formula	space group	method	remark	open Fermi surface sheets as a percentage of total Fermi surface area [%]
AlLuSi	#63	DFT (r2SCAN)	not checked against measurements	100